First-principles data

Compound  Space group  Case  Method  Result
Sn₂Pt₂S₅Se₃  No. 156  -  HSE06+D3(BJ)  calculated largest spacing between adjacent energy levels near the Fermi level 0.861 eV; calculated HOMO-LUMO energy gap ΔE_HL 0.861 eV
B11 TiAg  -  Sn-on-Ti substitution (Sn_Ti), 1 out of 16  r2SCAN+D3(BJ)-ATM  electronic DOS in a window of about ±0.4 eV centered on the Fermi energy 0.518 states/eV per atom